With r2SCAN+U, we obtain for Sr2VMoO6 [I4/mmm] a mean Bader basin volume (Sr) of 15.8 Å³, a mean Bader basin volume (V) of 7.3 Å³, a mean Bader basin volume (Mo) of 9.1 Å³ and a mean Bader basin volume (O) of 12.4 Å³.

With r²SCAN, we obtain for AgPt2S4 [P2/m] an electron mass (along b) of 0.27 m_e, an electron mass (at 11° from [101]) of 0.29 m_e and an electron mass (at 6° from [10−1]) of 0.52 m_e.

With r2SCAN+U+rVV10, we obtain for Tl2InCrCl6 [R-3] a sizes of spin moments (with spin-orbit coupling, Cr) of 2.78 μB.

With r2SCAN+rVV10, we obtain for KNaZnS2 [C2/c] a hole mass (along b) of 1.3 m_e, a hole mass (at 15° from a) of 1.7 m_e and a hole mass (at 15° from the normal to the ab plane) of 3.5 m_e.

Calculations on Ba2Mg3GaGe4 [P-4m2] with r²SCAN yield a mean Bader basin volume (Ba) of 27.8 Å³, a mean Bader basin volume (Mg) of 7.2 Å³, a mean Bader basin volume (Ga) of 21.8 Å³ and a mean Bader basin volume (Ge) of 35.8 Å³.

With r²SCAN, we obtain for Mg3Ir3Si8 [F-43m] a computed band gap of 0.00 eV.

With r2SCAN+rVV10, we obtain for Rb2TlBr5 [I4mm] a distance to the next valence band of 0.26 eV.

Calculations on cubic antiperovskite Rb3OBr with r2SCAN+rVV10 yield an elastic constant (C11) of 48.4 GPa, an elastic constant (C12) of 7.4 GPa and an elastic constant (C44) of 8.5 GPa.

With r2SCAN+U, we obtain for FeGeMoO6 [P42nm] a gap slope with pressure of 3.5 meV/GPa, a computed gap slope with log volume of -0.83 eV, a computed least direct gap slope with log volume of -0.83 eV, a log moment slope with log volume of 0.19 and a hydrostatic bulk modulus of 239 GPa.

Calculations on Na3Mn2ZrSe6 [C2/m] with r²SCAN yield a mean Bader charge (Na) of 0.85 e, a mean Bader charge (Mn) of 1.22 e, a mean Bader charge (Zr) of 2.10 e and a mean Bader charge (Se) of -1.18 e.

With r²SCAN, we obtain for Sc2HfZr6 [C2/m] a quadrupole coupling size (Hf) of 1277 MHz and a highest NQR line (Hf) of 272 MHz.

Calculations on SrAg2AlS4 [I222] with r²SCAN yield a wavelength (dip in reflectance) of 500 nm and a reflectance (dip in reflectance) of 13 %.

With r2SCAN+SOC, we obtain for Sr2SiSe4 [Pnma] a valence spin splitting of 0.00 meV, a valence spin splitting coefficient α of 0.00 eV Å, a conduction spin splitting of 0.00 meV and a conduction spin splitting coefficient α of 0.00 eV Å.

With r²SCAN, we obtain for SrPdGe2Si [I4mm] an absorption of a small sphere in water (400 to 700 nm) of 15 μm²/μm³ and an absorption of a small sphere in water (700 to 1350 nm) of 6.4 μm²/μm³.

With r²SCAN, we obtain for CaIrPdSn2 [P4/nmm] a reflectance (450 nm) of 43 %, a reflectance (550 nm) of 56 %, a reflectance (633 nm) of 65 % and a reflectance (650 nm) of 67 %.

Calculations on MgPd2Zn2Ga2 [R-3m] with r²SCAN yield an elastic constant (C11) of 203 GPa, an elastic constant (C12) of 116 GPa, an elastic constant (C13) of 41.5 GPa, an elastic constant (C33) of 156 GPa, an elastic constant (C44) of 23.3 GPa and an elastic constant (C14) of -0.1 GPa.